Calculated properties

SnHfLaNaO<sub>6</sub> (I-4, tetragonal), +1.6% axial strain along [110] at fixed cross-section; MS2; electron band mass 0.58 m_e
GeZrSi2O8 (I-4m2); RPBE; electron band mass 0.39 m_e
Ga<sub>9</sub>In<sub>2</sub>YN<sub>12</sub> (P1, triclinic), biaxial ε<sub>∥</sub> = -3%, (010) plane; DFT-PBE; electron band mass 0.14 m_e
Au<sub>3</sub>AgS<sub>2</sub> (C2/m, monoclinic); DFT-PBE (remark: doubtful: the gap is so narrow that the bands may be inverted); electron band mass 0.32 m_e